Calculated properties

[r²SCAN] MnMoVTi (F-43m, cubic): electron occupation of the 3d subshell per manganese atom = 5.7, DOS-weighted average of E − EF over occupied Mn 3d states = -2.38 eV
[r²SCAN+rVV10] GaAgLa2Se5 (Cmc2_1, orthorhombic): electron occupation of the 4d subshell per silver atom = 9.9, occupied Ag 4d band center relative to the valence band maximum = -3.07 eV, electron occupation of the 5d subshell per lanthanum atom = 1.8, electron occupation of the 4f subshell per lanthanum atom = 0.2, occupied La 4f band center relative to the valence band maximum = -1.42 eV, electron occupation of the 4s subshell per gallium atom = 1.0
[r²SCAN] Al3GaAu4La2 (P-4m2, tetragonal): electron occupation of the 5d subshell per lanthanum atom = 2.2, DOS-weighted average of E − EF over occupied La 5d states = -2.31 eV, electron occupation of the 4f subshell per lanthanum atom = 0.1, DOS-weighted average of E − EF over occupied La 4f states = -1.97 eV, electron occupation of the 5d subshell per gold atom = 9.5, DOS-weighted average of E − EF over occupied Au 5d states = -5.33 eV
[r²SCAN] TiPd6Sn (P4/mmm): electron occupation of the 5p subshell per tin atom = 2.5, DOS-weighted average of E − EF over occupied Sn 5p states = -4.45 eV
[r²SCAN+rVV10] C3H5N3O8 (Cmc2_1, orthorhombic): electron occupation of the 2p subshell per nitrogen atom = 1.9, occupied N 2p band center relative to the valence band maximum = -7.23 eV
[r²SCAN] Sc6PSe2S3 (C2/m, monoclinic): electron occupation of the 3p subshell per sulfur atom = 4.8, DOS-weighted average of E − EF over occupied S 3p states = -5.60 eV
[r²SCAN] Rh5Zr2Sc (Pbam, orthorhombic): electron occupation of the 3d subshell per scandium atom = 1.7, DOS-weighted average of E − EF over occupied Sc 3d states = -2.52 eV, electron occupation of the 4d subshell per zirconium atom = 2.9, DOS-weighted average of E − EF over occupied Zr 4d states = -2.90 eV, electron occupation of the 4d subshell per rhodium atom = 8.3, DOS-weighted average of E − EF over occupied Rh 4d states = -2.58 eV
[r²SCAN+rVV10] Ti3IrS8 (R-3m): electron occupation of the 3d subshell per titanium atom = 2.7, electron occupation of the 5d subshell per iridium atom = 7.4, DOS-weighted average of E − EF over occupied Ir 5d states = -3.23 eV, electron occupation of the 3p subshell per sulfur atom = 4.5, DOS-weighted average of E − EF over occupied S 3p states = -2.99 eV
[r²SCAN] Pd6FeCr (P4/mmm, tetragonal): electron occupation of the 3d subshell per chromium atom = 4.8, DOS-weighted average of E − EF over occupied Cr 3d states = -1.73 eV, electron occupation of the 3d subshell per iron atom = 6.3, DOS-weighted average of E − EF over occupied Fe 3d states = -4.14 eV, electron occupation of the 4d subshell per palladium atom = 9.3, DOS-weighted average of E − EF over occupied Pd 4d states = -2.88 eV
[r²SCAN+rVV10] BaGeP2 (C2/c, monoclinic): electron occupation of the 5p subshell per barium atom = 6.0, occupied Ba 5p band center relative to the valence band maximum = -13.20 eV, electron occupation of the 4s subshell per germanium atom = 1.2, occupied Ge 4s band center relative to the valence band maximum = -9.62 eV, electron occupation of the 4p subshell per germanium atom = 2.5, electron occupation of the 3p subshell per phosphorus atom = 4.1
[r²SCAN] Ga9Ir2Sr3 (Immm, orthorhombic): electron occupation of the 5d subshell per iridium atom = 8.2, DOS-weighted average of E − EF over occupied Ir 5d states = -2.51 eV, electron occupation of the 4s subshell per gallium atom = 1.2, DOS-weighted average of E − EF over occupied Ga 4s states = -6.37 eV, electron occupation of the 4p subshell per gallium atom = 2.3, DOS-weighted average of E − EF over occupied Ga 4p states = -3.12 eV
[r²SCAN+rVV10] InYCaCl6 (P-31c, trigonal): electron occupation of the 4d subshell per yttrium atom = 1.6, electron occupation of the 5s subshell per indium atom = 2.0, occupied In 5s band center relative to the valence band maximum = -1.79 eV, electron occupation of the 5p subshell per indium atom = 0.7, electron occupation of the 3p subshell per chlorine atom = 5.5, occupied Cl 3p band center relative to the valence band maximum = -2.80 eV
[r²SCAN] RbSi3BO8 (C2, monoclinic): electron occupation of the 2p subshell per oxygen atom = 5.1, occupied O 2p band center relative to the valence band maximum = -3.08 eV
[r²SCAN] Sc3Te2S2 (C2/m, monoclinic): electron occupation of the 3p subshell per sulfur atom = 4.8, DOS-weighted average of E − EF over occupied S 3p states = -4.82 eV
[r²SCAN] Rb3YAs2O8 (P-3m1, trigonal): electron occupation of the 4p subshell per arsenic atom = 1.2, occupied As 4p band center relative to the valence band maximum = -4.26 eV, electron occupation of the 2p subshell per oxygen atom = 5.0, occupied O 2p band center relative to the valence band maximum = -1.90 eV
[r²SCAN+U] Co2MgSbO6 (R3, rhombohedral): electron occupation of the 3d subshell per cobalt atom = 7.2, occupied Co 3d band center relative to the valence band maximum = -2.37 eV, electron occupation of the 5s subshell per antimony atom = 0.7, occupied Sb 5s band center relative to the valence band maximum = -8.32 eV, electron occupation of the 5p subshell per antimony atom = 1.0, occupied Sb 5p band center relative to the valence band maximum = -5.24 eV
[r²SCAN] SnIn5Ba5 (P-6m2, hexagonal): electron occupation of the 5s subshell per tin atom = 1.7, DOS-weighted average of E − EF over occupied Sn 5s states = -6.21 eV, electron occupation of the 5p subshell per tin atom = 4.1, DOS-weighted average of E − EF over occupied Sn 5p states = -0.82 eV
[r²SCAN] CuSc3Si2 (Pnma, orthorhombic): electron occupation of the 3d subshell per scandium atom = 1.8, DOS-weighted average of E − EF over occupied Sc 3d states = -1.76 eV, electron occupation of the 3d subshell per copper atom = 9.6, DOS-weighted average of E − EF over occupied Cu 3d states = -3.91 eV, electron occupation of the 3p subshell per silicon atom = 3.5, DOS-weighted average of E − EF over occupied Si 3p states = -2.52 eV
[r²SCAN] Al10Ru2Ca (Cmcm, orthorhombic): electron occupation of the 4d subshell per ruthenium atom = 7.7, DOS-weighted average of E − EF over occupied Ru 4d states = -2.62 eV, electron occupation of the 3p subshell per aluminum atom = 2.2, DOS-weighted average of E − EF over occupied Al 3p states = -3.81 eV
[r²SCAN] Sn3Pt4MnLa2 (P-4m2, tetragonal): electron occupation of the 5d subshell per platinum atom = 9.1, DOS-weighted average of E − EF over occupied Pt 5d states = -3.49 eV, electron occupation of the 5s subshell per tin atom = 1.4, DOS-weighted average of E − EF over occupied Sn 5s states = -8.02 eV, electron occupation of the 5p subshell per tin atom = 2.8, DOS-weighted average of E − EF over occupied Sn 5p states = -3.33 eV
[r²SCAN] Sn4Cu3IrCa2 (P-4m2, tetragonal): electron occupation of the 5p subshell per tin atom = 3.2, DOS-weighted average of E − EF over occupied Sn 5p states = -3.13 eV
[r²SCAN] Ti8C3O3N (R-3m, rhombohedral): electron occupation of the 2p subshell per nitrogen atom = 4.1, DOS-weighted average of E − EF over occupied N 2p states = -5.84 eV
[r²SCAN] In2ZrSc4 (P-1, triclinic): electron occupation of the 5p subshell per indium atom = 2.7, DOS-weighted average of E − EF over occupied In 5p states = -2.00 eV
[r²SCAN] WVNb2 (P4/mmm, tetragonal): electron occupation of the 4d subshell per niobium atom = 4.3, DOS-weighted average of E − EF over occupied Nb 4d states = -2.11 eV, electron occupation of the 3d subshell per vanadium atom = 3.8, DOS-weighted average of E − EF over occupied V 3d states = -1.52 eV, electron occupation of the 5d subshell per tungsten atom = 5.0, DOS-weighted average of E − EF over occupied W 5d states = -2.09 eV
[r²SCAN] ReAgCl6 (R-3, rhombohedral): electron occupation of the 4d subshell per silver atom = 9.8, DOS-weighted average of E − EF over occupied Ag 4d states = -2.58 eV, electron occupation of the 5d subshell per rhenium atom = 4.9, DOS-weighted average of E − EF over occupied Re 5d states = -3.77 eV, electron occupation of the 3p subshell per chlorine atom = 5.3, DOS-weighted average of E − EF over occupied Cl 3p states = -3.09 eV
[r²SCAN+rVV10] YCe2K3S6 (C2/m, monoclinic): electron occupation of the 3p subshell per sulfur atom = 4.9, occupied S 3p band center relative to the valence band maximum = -3.17 eV
[r²SCAN+U] Mn8Sr13O30 (P-1, triclinic): electron occupation of the 3d subshell per manganese atom = 4.8, occupied Mn 3d band center relative to the valence band maximum = -3.48 eV, electron occupation of the 2p subshell per oxygen atom = 5.1, occupied O 2p band center relative to the valence band maximum = -1.99 eV
[r²SCAN] VLaN2 (C2, monoclinic): electron occupation of the 2p subshell per nitrogen atom = 4.0, DOS-weighted average of E − EF over occupied N 2p states = -4.51 eV
[r²SCAN+rVV10] Bi5Au2Ca4 (P2/m, monoclinic): electron occupation of the 5d subshell per gold atom = 9.8, DOS-weighted average of E − EF over occupied Au 5d states = -4.71 eV, electron occupation of the 6s subshell per bismuth atom = 1.9, DOS-weighted average of E − EF over occupied Bi 6s states = -10.97 eV, electron occupation of the 6p subshell per bismuth atom = 3.8, DOS-weighted average of E − EF over occupied Bi 6p states = -2.53 eV
[r²SCAN] In3Ba7N2 (Cmmm, orthorhombic): electron occupation of the 2p subshell per nitrogen atom = 4.7, DOS-weighted average of E − EF over occupied N 2p states = -1.47 eV
[r²SCAN+rVV10] C10H13N5O4 (P2_1, monoclinic): electron occupation of the 2p subshell per carbon atom = 2.4, occupied C 2p band center relative to the valence band maximum = -5.94 eV, electron occupation of the 1s subshell per hydrogen atom = 0.6, occupied H 1s band center relative to the valence band maximum = -6.27 eV, electron occupation of the 2p subshell per oxygen atom = 4.7, occupied O 2p band center relative to the valence band maximum = -4.20 eV
[r²SCAN+rVV10] NpScK2S4 (P2/m, monoclinic): electron occupation of the 3p subshell per sulfur atom = 4.9, occupied S 3p band center relative to the valence band maximum = -3.68 eV